## Cu₂O(111) (clean surface), I atom (bonded to Cu of the surface) of reacted SiH2I2 (split into H2ISi (on Cu and O) and I (on Cu)), coverage 0.81 per nm²
r2SCAN ΔSCF on r2SCAN+rVV10 geometries results
remark: not checked against measurements; another termination may be more stable; the surface is metastable, as it has a lower form; includes a rearrangement of the slab; other products may be lower
chemical shift ΔEb of the iodine 3d5/2 binding energy relative to iodine bonded to silicon in SiH₂I₂ vapour: -2.30 eV
initial-state contribution to the iodine 3d5/2 chemical shift from iodine bonded to silicon in SiH₂I₂ vapour: -0.26 eV
I 3d5/2 BE shift due to final-state effects, referenced to I bound to Si in SiH₂I₂ vapor: -2.04 eV

## clean anatase TiO₂(101) surface, I atom (bonded to Hf, and to Ti of the surface; one of 3 alike) of intact adsorbed HfI4, coverage 0.86 per nm²
HSE06 ΔSCF on r2SCAN+rVV10 geometries results
remark: not checked against measurements
chemical shift ΔEb of the iodine 3d5/2 binding energy relative to iodine bonded to hafnium in HfI₄ vapour: -1.90 eV

## NH-terminated TiN(111) (1 ML of NH on the sites of the next N layer), I atom (in I3Ti; bonded to Ti; accepting an H bond from N; one of 3 alike) of the adsorbed product of the step N-H* + TiI4 → N-TiI3* + HI, coverage 1.08 per nm²
r2SCAN ΔSCF on r2SCAN+rVV10 geometries results
remark: not checked against measurements; an idealized termination; the product may have lower forms
core-level I 3d5/2 binding-energy shift (relative to I bonded to Ti in gaseous titanium tetraiodide, after adding the adsorbate-free surface's work function): -5.16 eV
initial-state part of the I 3d5/2 shift (relative to I bonded to Ti in gaseous titanium tetraiodide, after adding the adsorbate-free surface's work function): -3.50 eV
final-state (screening) part of the I 3d5/2 shift (relative to I bonded to Ti in gaseous titanium tetraiodide, after adding the adsorbate-free surface's work function): -1.66 eV

## bare Ir(111), I atom (bonded to Ti, and to Ir of the surface) of intact adsorbed TiI4, coverage 0.98 per nm²
r2SCAN ΔSCF on r2SCAN+rVV10 geometries results
remark: not checked against measurements; partly dissociated, with a bond stretched by over 18%; at best metastable, as a reacted form is lower
core-level I 3d5/2 binding-energy shift (relative to I bonded to Ti in gaseous titanium tetraiodide, after adding the adsorbate-free surface's work function): -1.14 eV
initial-state part of the I 3d5/2 shift (relative to I bonded to Ti in gaseous titanium tetraiodide, after adding the adsorbate-free surface's work function): 1.08 eV
final-state (screening) part of the I 3d5/2 shift (relative to I bonded to Ti in gaseous titanium tetraiodide, after adding the adsorbate-free surface's work function): -2.22 eV

## clean NiSi(010) slab (Miller indices referred to the Pnma cell with b shortest), I atom (bonded to Ti, and to 2 Ni of the surface) of intact adsorbed TiI4, coverage 0.89 per nm²
RPBE ΔSCF on r2SCAN+rVV10 geometries results
remark: not checked against measurements; the thin slab distorts; the surface is metastable, as it has a lower form; partly dissociated, with a bond stretched by over 18%; at best metastable, as a reacted form is lower
core-level I 3d5/2 binding-energy shift (relative to I bonded to Ti in gaseous titanium tetraiodide, after adding the adsorbate-free surface's work function): -1.97 eV

## α-cristobalite SiO₂(101) with 4.9 Q³ silanols/nm², I atom (in I2Sb; bonded to Sb; one of 2 alike) of the adsorbed product of the step O-H* + SbI3 → O-SbI2* + HI, coverage 0.61 per nm²
HSE06 ΔSCF on r2SCAN+rVV10 geometries results
remark: not checked against measurements; the product may have lower forms; less sure, as electrons probably drifted into a level that the hole pulls down
chemical shift ΔEb of the iodine 3d5/2 binding energy relative to iodine bonded to antimony in SbI₃ vapour: -0.70 eV

## bare monoclinic HfO2(-111), I atom (in I3Si; bonded to Si, and to Hf of the surface; one of 2 alike) of reacted SiI4 (split into I3Si (on Hf and O) and I (on Hf)), coverage 0.76 per nm²
PBEsol ΔSCF on r2SCAN+rVV10 geometries results
remark: not checked against measurements; other products may be lower
chemical shift ΔEb of the iodine 3d5/2 binding energy relative to iodine bonded to silicon in SiI₄ vapour: -0.57 eV

## gaseous iodomethane (CH3I), I atom (bonded to C), isolated molecule
all-electron r2SCAN ΔSCF on r2SCAN+rVV10 geometries results
chemical shift ΔEb of the iodine 3d5/2 binding energy relative to iodine bonded to hydrogen in HI vapour: -0.85 eV